1. In2NpO6 [No. 136]: DFT-r2SCAN average electron effective mass 2.90 m0
2. NaNbTe2 [P63/mmc]: r2SCAN+rVV10 average electron effective mass 0.56 m0
3. RbSrH2F [P4/mmm]: DFT-r2SCAN average electron effective mass 0.51 m0
4. LiAg2Br2Cl [No. 36]: r2SCAN+rVV10 average electron effective mass 0.35 m0
5. Fr3CoH6 [No. 225]: DFT-r2SCAN average electron effective mass 0.65 m0
6. NaLi6TaO6 [No. 166]: DFT-r2SCAN average electron effective mass 0.76 m0
7. VPS4 [No. 12]: r2SCAN+rVV10 average electron effective mass 0.39 m0
8. Y2Bi2O7 [No. 4]: DFT-r2SCAN average electron effective mass 4.50 m0